Crystal & Space group & Case & Method & Remark & E$_{surf}$ [J m-2] \\
\hline
ZnNi$_8$Ir$_2$(100) & C2/m, monoclinic & d$_{slab}$ = 12.2 Å & optB88-vdW & doubtful: it includes the strain energy of another functional's geometry & 3.23 \\
AuY$_2$Mg(110) & P4/mmm, tetragonal & d$_{slab}$ = 10.4 Å & r2SCAN & - & 1.06 \\
CuCaSb(11-20) & P6$_3$/mmc, hexagonal & d$_{slab}$ = 8.8 Å & r2SCAN & - & 0.92 \\
PbLaO$_2$Cl(010) & P2$_1$/m, monoclinic & d$_{slab}$ = 8.2 Å & SCAN & doubtful: it includes the strain energy of another functional's geometry & 0.60 \\
ZnCdS$_2$(100) & P-4m2, tetragonal & d$_{slab}$ = 17.7 Å & MS-B86bl & doubtful: it includes the strain energy of another functional's geometry & 0.30 \\
MnSrCs$_2$Br$_6$(10-10) & P-3m1, trigonal & d$_{slab}$ = 13.3 Å & PET-OMat-S (machine-learned potential) & - & 0.04 \\
Sn$_2$Au$_2$Sb(010) & Cmc2$_1$, orthorhombic & d$_{slab}$ = 6.3 Å & r2SCAN & - & 0.52 \\
SnCdK$_2$S$_4$(001) & I-42m, tetragonal & d$_{slab}$ = 10.1 Å & SevenNet-l3i5 (machine-learned potential) & - & 0.56 \\
NiCa$_2$(001) & Cmcm, orthorhombic & d$_{slab}$ = 7.9 Å & HISS & doubtful: it includes the strain energy of another functional's geometry & 0.61 \\
Ti$_3$NbHfC$_5$(110) & I4mm, tetragonal & d$_{slab}$ = 8.8 Å & r2SCAN+D3(BJ)-ATM+SOC & doubtful: it includes the strain energy of another functional's geometry & 1.91 \\
Fe$_6$SiGe$_2$(10-10) & P-62m, hexagonal & d$_{slab}$ = 22.3 Å & r2SCAN & - & 1.69 \\
YIrGe & Pnma & (110) surface, 3.6 Å film & MACE-MPA-0 (machine-learned potential) & - & 1.51 \\
Pb$_4$S$_3$Se(100) & P2$_1$/m, monoclinic & d$_{slab}$ = 7.9 Å & r2SCAN & - & 0.35 \\
Au$_4$BaAs$_2$(010) & C2/m, monoclinic & d$_{slab}$ = 13.2 Å & AM05 & doubtful: it includes the strain energy of another functional's geometry & 0.81 \\
CdK$_2$SbH(010) & P2$_1$/m, monoclinic & d$_{slab}$ = 9.6 Å & PBEsol & - & 0.34 \\
Pb$_5$S$_3$Se$_2$(100) & C2/m, monoclinic & d$_{slab}$ = 12.2 Å & PET-OMat-S (machine-learned potential) & - & 0.35 \\